{"formula": "orthorhombic LaGaO3", "sg": "Imma, no. 74", "xc": "r2SCAN meta-GGA", "effective mass of electrons [m0]": 0.45}
{"formula": "rhombohedral La3Pt7B2", "sg": "R-3m, no. 166", "xc": "r2SCAN meta-GGA", "bare Drude plasma energy [eV]": 3.30, "lowest unscreened intraband plasma energy over electric-field directions [eV]": 2.88, "energy of the lowest plasmon mode [eV]": 12.61, "plasmonic figure of merit −ε′/ε″ at 633 nm": 0.09, "solar absorptance of an opaque sample [%]": 44, "VLT (10 nm film) [%]": 25}